Simulation summary

According to rev-vdW-DF2, the reaction RuO(dmbd)* → Ru(dmbd)* + O* on Ru(10-11) (dmbd: 2,3-dimethylbutadiene) (remark: the barrier may be far too high, as the path may not begin at the reactant's lowest pose) has a ruthenium-oxygen distance in the activated complex (bond being broken) of 2.42 Å, a modulus of the imaginary harmonic frequency of the transition structure on a rigid slab of 129 cm^-1, a net charge on the adsorbate at the saddle point (Bader partitioning) of -0.64 e and a ZPE correction to E$_a$,fwd of 0.06 eV.